Calculated properties

formula	space group	case	functional	result
Ca2ZnN2	I4/mmm	-	HSE06 with spin-orbit coupling where it matters, averaged at 300 K	average hole effective mass (HSE06) 1.06 mₑ
defect chalcopyrite mercury indium selenide	-	carriers: holes	a calculation of masses (PBEsol's bands fitted to HSE06's, with spin-orbit coupling)	average hole effective mass (HSE06) 0.76 mₑ; smallest eigenvalue of the HSE06 hole effective mass tensor 0.69 mₑ; mh* in the heaviest direction (HSE06) 0.95 mₑ; m*_DOS,h (HSE06) 0.59 mₑ; assured hole DOS mass mdh calculated with the HSE06 hybrid functional 0.59 mₑ; valence-band Nv*K* at the HSE06 level 0.70
RaBaZnN2	C2/m	-	HSE06 with spin-orbit coupling where it matters, averaged at 300 K	average hole effective mass (HSE06) 1.47 mₑ